Formula; Space group; System; Method; Result
PbCuO2; P4/mmm; -; MACE-MPA-0 (machine-learned potential); lowest zone-centre optic mode frequency (negative when imaginary) -116.7 cm⁻¹
chromium(II) fluoride (CrF2); P2_1/c; (100)-plane biaxial strain: +2.4%; CHGNet 0.3.0+D3(BJ) (machine-learned potential); lowest zone-centre optic mode frequency (negative when imaginary) 75.50 cm⁻¹
Cs3Cl2Br; P-6m2; -; DFT (PBE); "lowest zone-centre optic mode frequency (negative when imaginary) 28.48 cm⁻¹; one-third of the trace of the high-frequency dielectric tensor 2.433"
GaAl3As3Sb; Pmm2; -; DFT (PBEsol); lowest zone-centre optic mode frequency (negative when imaginary) 58.14 cm⁻¹
alpha-nickel(II) sulfide; -; shear strain of +2.4% between the [11-20] and [1-100] directions; DFT (PBE); lowest zone-centre optic mode frequency (negative when imaginary) 76.29 cm⁻¹
LuScO3; P3m1; -; SevenNet-l3i5 (machine-learned potential); lowest zone-centre optic mode frequency (negative when imaginary) 138.4 cm⁻¹
cubic strontium titanate; -; uniaxially strained by +2% along [001], zero transverse strain; vdW-DF; lowest zone-centre optic mode frequency (negative when imaginary) -237.5 cm⁻¹
La2Co3Cu3; Pmmm; -; PET-OMat-S (machine-learned potential); lowest zone-centre optic mode frequency (negative when imaginary) 23.98 cm⁻¹